Computed values

| Crystal | Space group | System | Theory | Result |
|---|---|---|---|---|
| NiCu8Sb3 | I-4m2 | +0.5% uniaxial strain along [001] | PBEsol | lattice parameter a 3.817 Å; c-axis length 23.06 Å; crystal density 9.214 g/cm3; average nearest-neighbour interatomic distance 2.680 Å; smallest first-neighbour distance of antimony 2.649 Å; maximum distance from Sb to its first-shell neighbors 2.742 Å |
| tetragonal zirconium niobium oxide (ZrNbO4) | P4/mmm | - | PBE | lattice parameter a 3.588 Å; c-axis length 5.028 Å; crystal density 6.366 g/cm3; average nearest-neighbour interatomic distance 2.181 Å; smallest first-neighbour distance of oxygen 2.175 Å; maximum distance from O to its first-shell neighbors 2.567 Å |
| orthorhombic titanium nickel silicide (TiNiSi4) | Amm2 | - | r2SCAN | lattice parameter a 3.583 Å; lattice constant b 3.534 Å; c-axis length 12.55 Å; crystal density 4.576 g/cm3; average nearest-neighbour interatomic distance 2.441 Å |
| orthorhombic lutetium vanadium silicide (LuVSi2) | Cmmm | - | PBE | lattice parameter a 5.358 Å; lattice constant b 18.38 Å; c-axis length 8.191 Å |